compound; space group; case; theory; remark; result
HfO₂; Pca2₁, No. 29; Sr_Hf–Sr_Hf complex, lowest-energy structure taken separately for each charge; DD-r2SCAN; not checked against measurements; "charge-state transition level (0/−) referenced to the VBM 1.32 eV; pressure coefficient of the (0/-1) transition level relative to the valence band maximum 4 meV/GPa; pressure dependence of the (0/-1) level depth below EC, d(EC − ET)/dP 7 meV/GPa"
amorphous SiO₂ surface model (OH coverage = 4.1 nm⁻²); -; "band of the bend of OH bonded to Si (mixed with the Si-O stretch of OH bonded to Si; motion of the slab's own bonds; the lower in wavenumber of 2 such; one mode per cell) at the reacting site after the step O-H* + Si(nPr)(OMe)3 → O-Si(OMe)3* + C3H8, simulation cell of 1.5 nm²"; rev-vdW-DF2; "such values missed their lab check in r2SCAN+rVV10; one small patch, and a learned potential made the glass; the product may have lower forms"; band position (harmonic approximation) 1049 cm-1